| compound | symmetry | case | method | remark | result |
|---|---|---|---|---|---|
| the aqueous cleavage of the Si-O bond of Si(OH)2-O in the ring Si(OH)2O(Si(OH)2O)3 (a cluster model of SiO2) by H3PO4 | - | 3 further explicit waters, etchant at 1 mol/L, associative path | ωB97M-V/C-PCM//B3LYP-D4 | this method missed its lab check; the change with temperature is unreliable | log10(k$_{Eyring}$/s⁻¹) per bond at 80 °C with 1 mol/L etchant 3.1; log10(k$_{Eyring}$/s⁻¹) per bond at 160 °C with 1 mol/L etchant 2.6 |
| α-quartz silica | P3$_2$21, No. 154 | Fe$_\text{Si}$, energetically preferred configuration in each charge state | r2SCAN meta-GGA | not checked against measurements | (0/-) charge transition level above the VBM 2.10 eV; pressure coefficient of the (0/-1) transition level relative to the valence band maximum 37 meV/GPa; d(E$_C$ − E$_T$)/dp, 0/-1 level 56 meV/GPa |
| amorphous phase of Cu$_{50}$Si$_{50}$ | - | quenched from the melt, no thermal motion | PBEsol + Kubo-Greenwood | the same calculation in r2SCAN missed its lab check on glasses; a learned potential made the glass | ρ$_{res}$ 127 μΩ-cm |
| a-InGaZnO$_4$ obtained at a quenching rate of 270 K ps⁻¹ | - | In atom (bonded to 5 O; 3.26 Å from the defect) at interstitial H (charge +1; as a hydroxyl; nearest metals Ga at 2.4 Å, Zn at 2.4 Å, Zn at 2.6 Å, Zn at 2.9 Å and Zn at 3.2 Å) | LAK on r2SCAN geometries | such values missed their lab check, which had only other elements; a learned potential made the glass | ¹¹⁵In nuclear quadrupole coupling constant (C_Q) -148 MHz |
| otherwise H-terminated 4H-SiC(000$\bar{1}$) with bilayer steps | - | reaction SiCl2(g) → SiCl2* (addition to dangling bonds; the Si atom bridges the two sites) at two neighbouring atoms of a step's edge (bare Si and bare Si), A = 2.62 nm² per surface cell | r2SCAN+rVV10 | - | minimum length of the two newly formed Si-Si bonds in the product state 2.43 Å; newly formed Si–Si bond length in the product (longer of two) 2.43 Å |
| Ga$_2$O$_3$ in the amorphous phase | - | O atom (bonded to 3 Ga at 1.85 to 1.91 Å), quenched sample no. 2, free of defects | r2SCAN with semicore states | such values missed their lab check; a learned potential made the glass | ¹⁷O quadrupole coupling C_Q (eQV_zz/h) 5.38 MHz |
| CH$_3$C(O)CHCHCHCH* + O* → CH$_3$C(O)CHCHCHC* + OH* on Rh(211) | - | - | harmonic transition-state theory on RPBE//rev-vdW-DF2 | - | log10 k$_{fwd}$ (s⁻¹ per site, unit coverages) at 200 °C 6.4; log10 k$_{fwd}$ (s⁻¹ per site, unit coverages) at 300 °C 7.6; log10 k$_{fwd}$ (s⁻¹ per site, unit coverages) at 400 °C 8.4; log10 of the reverse rate coefficient in s⁻¹ per surface site at 300 °C, for unit coverages of the reacting species 0.6 |
| clean (111) facet of Pt | - | reaction Ru(dmbd)(CO)3 → C9H9O3Ru* + H* (by C-H scission; Ru(dmbd)(CO)3 = tricarbonyl(2,3-dimethylbutadiene)ruthenium), A = 1.07 nm² per cell | rev-vdW-DF2//r2SCAN+rVV10 | not checked against measurements; its electronic state is in doubt | energy of the adsorbed products relative to the separated reactants -2.48 eV |
| amorphous In-Zn oxide (In:Zn = 1:5) | - | Zn atom (bonded to 4 O at 1.94 to 2.02 Å), defect-free, quenched sample 2 | r2SCAN meta-GGA | such values missed their lab check; a learned potential made the glass | ⁶⁷Zn quadrupole coupling constant (C_Q) 15.1 MHz; quadrupolar asymmetry 0.52 |
| diamond cubic silicon | - | V$_\text{Si}$-Sn$_\text{Si}$, charge -1, spin 1/2, about C2h symmetry, nucleus: Sn with 6 Si at 2.81 to 2.84 Å, part of the defect, 2.84 Å from the atom with the most spin | DD-PBE0 on HSE06 geometries | sensitive to the k-mesh | Voronoi spin population of the atom 0.004 electrons |
| amorphous In-Zn oxide (In:Zn = 1:3) | - | Zn atom (bonded to 4 O; 3.61 Å from the defect) at an O vacancy holding one H (charge -1; as H on metal; the missing O was bonded to 1 In and 3 Zn; nearest metals Zn at 1.9 Å, Zn at 2.0 Å, Zn at 2.1 Å, In at 2.1 Å and Zn at 3.0 Å) | r2SCAN meta-GGA | not checked against measurements; a learned potential made the glass; it may ionize in a larger cell; metals trap two of the electrons, and in HSE06 such forms are almost never as stable as charge +1; without the cell's charged background, about 0.2 eV higher per unit of positive charge; with the core hole its sign may differ | Zn 1s binding energy shift in the initial-state approximation, relative to the Zn mean in the pristine film -0.04 eV; initial-state ΔBE(Zn 1s) vs. the same atom without the defect 0.06 eV |
| HfF$_4$(100) facet | - | reaction Hf* + 4 F* + 4 Hacac(g) → Hf vacancy + Hf(acac)4(g) + 4 HF(g) at a top Hf atom (originally bonded to 6 F), surface area of 1.52 nm² per cell | ωB97M-V//r2SCAN+rVV10 | r2SCAN+rVV10 missed its lab check on which materials etch | energy of the overall reaction per atom removed 3.24 eV |
| bond scission of adsorbed CH$_3$CH$_2$CH$_3$ that gives CH$_3$CH$_2$CH$_2$* and H* on ruthenium (10$\bar{1}$5) | - | - | rev-vdW-DF2 | not checked against measurements | ΔE$_{rxn}$ (species adsorbed separately) -0.35 eV |
| dissociative ionization of gas-phase SiH$_3$(NiPr$_2$) by electron impact to give SiH$_2$(NiPr$_2$)⁺ + H + 2e⁻ | - | - | PBE0-D3(BJ)//ωB97X-D3(BJ) | not checked against measurements | thermodynamic threshold (T = 0 K) 9.64 eV |
| alpha-molybdenum disilicide | I4/mmm, No. 139 | r2SCAN-optimized geometry | r2SCAN meta-GGA | - | areal ballistic conductance for transport normal to the (001) plane 0.120 ×10¹⁵ S/m²; areal ballistic conductance for transport normal to the (100) plane 0.108 ×10¹⁵ S/m²; areal ballistic conductance for transport normal to the (110) plane 0.113 ×10¹⁵ S/m²; areal ballistic conductance for transport normal to the (101) plane 0.126 ×10¹⁵ S/m²; areal ballistic conductance for transport normal to the (111) plane 0.121 ×10¹⁵ S/m² |
| Ba2 Mg3 Si4 | C2/m, No. 12 | r2SCAN-relaxed structure, b < a < c | LAK + Boltzmann transport with a constant mean free path | the same calculation in r2SCAN missed its lab check | effective carrier density derived from the magnitude of the averaged Hall coefficient at 295 K 0.659 ×10²² cm⁻³; Hall mobility per nm of mean free path at 295 K 0.864 cm²/(V s) |
| a-Al$_2$O$_3$ with an OH site density of 7.2 sites/nm² | - | reaction C6H4N3* + H2 → benzotriazole + H* at a full inhibitor layer of benzotriazole (bound by benzotriazole + OH* → C6H4N3* + H2O; 3.6 per nm²), A = 1.11 nm² per cell | optB88-vdW//r2SCAN+rVV10 | r2SCAN+rVV10 missed its lab check on layers' densities and losses; includes a surface proton's move; one patch of a glass that a learned potential made; other bonds change too; the slab has a lower form | E$_{TS}$ − E$_{IS}$, with the adsorbed state as initial state (IS) 1.81 eV |
| loss of H⁺ from [Co(H$_2$PO$_4$)(H$_2$O)$_5$]²⁺ to form [Co(HPO$_4$)(H$_2$O)$_5$]⁺ in aqueous solution | - | ligand, in any protonation state: phosphate | ωB97M-V/SMD//B3LYP-D4 with 12 explicit outer waters | this method missed its lab check; the method's mean absolute error on like measurements is 1.6 log units; a structure keeps a stray imaginary mode | −log₁₀ K$_a$ (T = 25 °C) -0.1; Δ$_r$G° at 25 °C -0.5 kJ/mol |
| N + Br system (two neutral atoms in free space) | - | lowest electronic state found, relative to the separated-atom limit | scalar-relativistic r2SCAN | not checked against measurements | interaction energy at a separation of 1.5 Å -1.164 eV; interaction energy at a separation of 1.6 Å -2.131 eV |
| the gas-phase reaction TaF5(PMe3) → TaF5 + PMe3 | - | - | a collision-limit estimate on ωB97M-V//PBE0-D3(BJ) | not checked against measurements | log10 of the upper-bound first-order rate constant (s⁻¹) in the high-pressure limit at 200 °C 4.1; log10 of the upper-bound first-order rate constant (s⁻¹) in the high-pressure limit at 300 °C 6.4; log10 of the upper-bound first-order rate constant (s⁻¹) in the high-pressure limit at 400 °C 8.0 |
| the reaction Mo(PhEt)2* → Mo(cyclo[C(CHCH3)CHCHCHCHCH])(PhEt)* + H* on Mo(110) precovered with 9.1 H per nm² | - | 1.75 nm² cell, PhEt: ethylbenzene | RPBE//rev-vdW-DF2 | the reactant is unbound in this method, so this means little | activation energy (E$_a$) relative to the adsorbed reactant state 0.38 eV |
| gaseous SnCl(OMe) | - | name: chloro(methoxo)tin | ωB97M-V//ωB97X-D3(BJ) | not checked against measurements | VIE 10.01 eV; first adiabatic ionization energy 9.29 eV; EA_vert 0.79 eV; adiabatic electron affinity E$_{ea}$ 1.08 eV; first VDE of the corresponding monoanion 1.38 eV |
| Pca2_1 HfO$_2$ (111) slab in vacuum (5 cation layers) | - | polar c axis, 1×2 supercell, 3 OH⁻ adsorbed on the positive surface and as many H⁺ on the negative surface per 90 Å² cell | r2SCAN+rVV10 | not checked against measurements | average cation–OH bond length for 2-fold coordinated OH on the negative polar surface 2.20 Å; Bader charge averaged over OH species bonded to 2 cations at the surface with negative bound charge -0.70 e |
| acid ionization [Zr(OH)$_4$(H$_2$O)$_2$](aq) ⇌ H⁺(aq) + [Zr(OH)$_5$(H$_2$O)]⁻(aq) | - | - | ωB97M-V/SMD//B3LYP-D4 with no outer waters and a literature proton hydration energy | this method missed its lab check; the method's mean absolute error on like measurements is 4.1 log units | −log₁₀ K$_a$ (T = 25 °C) 9.0; Δ$_r$G° at 25 °C 51.6 kJ/mol |
| gaseous WCl5(SMe2)⁻ | - | triplet, anion of: pentachloro(dimethyl sulfide)tungsten | r2SCAN-D4//ωB97X-D3(BJ) | the singlet is spin-contaminated, so the true gap is probably about twice this | singlet energy relative to the triplet (without ZPE) 0.31 eV |
| (0001)-oriented wurtzite GaN between short-circuited (110)-oriented CoAl electrodes | - | monodomain film of 8 cation layers, abrupt interfaces, CoAl in the CsCl structure strained to match it, layer 1 at the tail of the polarization vector | r2SCAN+rVV10 | not checked against measurements | average cation Bader charge in cation layer 1 1.58 e; average cation Bader charge in cation layer 2 1.62 e; average cation Bader charge in cation layer 3 1.62 e; average cation Bader charge in cation layer 4 1.62 e; average cation Bader charge in cation layer 5 1.62 e; average cation Bader charge in cation layer 6 1.62 e |
| Ti$_2$N (dititanium nitride) | P4$_2$/mnm, No. 136 | migration of the Li interstitial | r2SCAN meta-GGA | - | transition-state lithium magnetic moment 0.0 Bohr magnetons; relaxation volume at the saddle point 7.0 Å^3; closest Li-N contact in the saddle-point configuration 2.05 Å; closest Li-Ti contact in the saddle-point configuration 2.10 Å |
| m-ZrO$_2$ (100) slab in vacuum (P21/c, 3 cation layers) | - | without adsorbed species | r2SCAN on r2SCAN+rVV10 geometries | not checked against measurements | E$_{surf}$ (mean of both faces) 2.1 J/m^2; excess energy over the monoclinic bulk crystal (space group P21/c) 1205.7 meV per cation; magnitude of the vacuum potential step across the slab 1.18 eV |
| cubic Y2O3 | Ia-3 | Ta on Y's site, on the 24d site with 6 O neighbours at a mean 2.28 Å | HSE06 hybrid DFT | the carriers may be the host's own; a charge may not be stable | lower limit of the stable charge states -1 e |
| a-SiN:H ([H] = 20 at.%, cell composition Si$_{44}$N$_{62}$H$_{26}$) | - | one NH3 molecule, static, min.-energy site, 1 cell, d(center–nearest atom) = 2.23 Å in pristine glass, min. contact d(N···H) = 2.13 Å | r2SCAN+rVV10 | the glass is a bond-switching model; for the intact gas, which may also react with the glass | rigid-host harmonic frequency ω of guest mode 7 (in descending order of frequency) 430 cm⁻¹; rigid-host harmonic frequency ω of guest mode 8 (in descending order of frequency) 310 cm⁻¹; rigid-host harmonic frequency ω of guest mode 9 (in descending order of frequency) 180 cm⁻¹; rigid-host harmonic frequency ω of guest mode 10 (in descending order of frequency) 150 cm⁻¹; rigid-host harmonic frequency ω of guest mode 11 (in descending order of frequency) 110 cm⁻¹; rigid-host harmonic frequency ω of guest mode 12 (in descending order of frequency) 80 cm⁻¹ |
| pristine NiSi(010) in the Pnma setting with b as the smallest lattice parameter | - | intact adsorbed SiH3(NiPr2), surface concentration Γ = 0.89 nm⁻² | r2SCAN on r2SCAN+rVV10 geometries | the thin slab distorts; the surface is metastable, as it has a lower form | post-adsorption work function φ 3.44 eV |
| gaseous CoCp2 | - | name: bis(cyclopentadienyl)cobalt | B2GP-PLYP-D3(BJ)//ωB97X-D3(BJ) | not checked against measurements | first VDE of the corresponding monoanion 1.33 eV |